ReMo2WS8 [P3m1, #156] by DFT-r2SCAN -> D(E) averaged from about 0.4 eV below to about 0.4 eV above EF 0.209 states/eV per atom, spin polarization near EF 41.95 %, highest spin magnetic moment among all atomic sites 0.681 Bohr magnetons
hexagonal CuSe, +3% biaxial strain in the (0001) plane, other dimensions held by PBE+D4 -> D(E) averaged from about 0.4 eV below to about 0.4 eV above EF 0.399 states/eV per atom
Mo2WN3 [C2/m, #12], C2/m order with 33% unlike pairs by DFT-PBEsol -> D(E) averaged from about 0.4 eV below to about 0.4 eV above EF 0.452 states/eV per atom
Ba2LaAg3O6 [P4/mmm] by DFT-r2SCAN (remark: doubtful) -> D(E) averaged from about 0.4 eV below to about 0.4 eV above EF 0.110 states/eV per atom
NiWSi4 [C2/m, #12] by DFT (LDA) -> D(E) averaged from about 0.4 eV below to about 0.4 eV above EF 0.292 states/eV per atom
AlGa2N2P [P3m1, #156], +1.5% biaxial strain in the (0001) plane, other dimensions held by optB88-vdW -> D(E) averaged from about 0.4 eV below to about 0.4 eV above EF 0.064 states/eV per atom
WGeSi [Cm, #8], +1.6% uniaxial strain along [001], other dimensions held by DFT-PBEsol -> D(E) averaged from about 0.4 eV below to about 0.4 eV above EF 0.209 states/eV per atom, ΔE vs. the undeformed cell 4.678 meV/atom, σ (uniaxial, tension positive) 6.523 GPa
ordered TaMoS3.5Se0.5 [P3m1, #156] by DFT (LDA) (remark: doubtful) -> D(E) averaged from about 0.4 eV below to about 0.4 eV above EF 0.331 states/eV per atom
thiospinel Ti2CuS4 [Fd-3m, #227], -2% biaxial strain in the (001) plane by DFT-r2SCAN (remark: doubtful) -> D(E) averaged from about 0.4 eV below to about 0.4 eV above EF 0.447 states/eV per atom
NbW3Se2Te6 [Pm, #6] by optB88-vdW -> D(E) averaged from about 0.4 eV below to about 0.4 eV above EF 0.354 states/eV per atom
MoReO6 [P4/nmm, #129] by rSCAN (remark: doubtful) -> D(E) averaged from about 0.4 eV below to about 0.4 eV above EF 0.154 states/eV per atom
WHfS2Se2 [P3m1, #156], at 2 GPa by optB88-vdW -> D(E) averaged from about 0.4 eV below to about 0.4 eV above EF 0.195 states/eV per atom
W2NbCN2 [Pm] by TPSS -> D(E) averaged from about 0.4 eV below to about 0.4 eV above EF 0.373 states/eV per atom
Mo2W5C7 [Cm, #8], +3.6% uniaxial strain along [001] by DFT-r2SCAN -> D(E) averaged from about 0.4 eV below to about 0.4 eV above EF 0.164 states/eV per atom, ΔE vs. the undeformed cell 26.40 meV/atom, σ (uniaxial, tension positive) 21.97 GPa
PtCoTi2Si2 [P2_1/m, #11], +3.6% uniaxial strain along [100], other dimensions held by DFT-PBEsol -> D(E) averaged from about 0.4 eV below to about 0.4 eV above EF 0.669 states/eV per atom, ΔE vs. the undeformed cell 15.48 meV/atom, σ (uniaxial, tension positive) 10.08 GPa
Ag3Co3Sn2 [R3m], spins alternating (10-10) planes by DFT-PBEsol -> D(E) averaged from about 0.4 eV below to about 0.4 eV above EF 0.924 states/eV per atom, highest spin magnetic moment among all atomic sites 1.397 Bohr magnetons
Th2Zn17-type Co17Th2, +3% uniaxial strain along [11-20] by DFT (LDA) -> D(E) averaged from about 0.4 eV below to about 0.4 eV above EF 1.386 states/eV per atom, spin polarization near EF -49.16 %, highest spin magnetic moment among all atomic sites 1.486 Bohr magnetons
GaMn [Pm-3m, #221] by DFT (LDA) (remark: not the ground state) -> D(E) averaged from about 0.4 eV below to about 0.4 eV above EF 1.420 states/eV per atom, highest spin magnetic moment among all atomic sites 2.753 Bohr magnetons
W3N8 [Cmmm, #65] by MS2 -> D(E) averaged from about 0.4 eV below to about 0.4 eV above EF 0.734 states/eV per atom
GeBiSbTe4 [C2/m, #12], -0.5% biaxial strain in the (010) plane by DFT-r2SCAN (remark: doubtful: the average over energy may be far from the value at the Fermi level itself, and can even change the other way) -> D(E) averaged from about 0.4 eV below to about 0.4 eV above EF 0.416 states/eV per atom
Ga6PNAs3Sb [Cm, #8], +1% biaxial strain in the (010) plane by DFT-r2SCAN -> D(E) averaged from about 0.4 eV below to about 0.4 eV above EF 0.072 states/eV per atom
CoMoSi [Amm2, #38], +1% uniaxial strain along [001] by WC -> D(E) averaged from about 0.4 eV below to about 0.4 eV above EF 0.685 states/eV per atom
VS [R-3m, #166] by WC (remark: doubtful) -> D(E) averaged from about 0.4 eV below to about 0.4 eV above EF 0.654 states/eV per atom
TiSn3S8 [Pm] by DFT (LDA) (remark: doubtful) -> D(E) averaged from about 0.4 eV below to about 0.4 eV above EF 0.149 states/eV per atom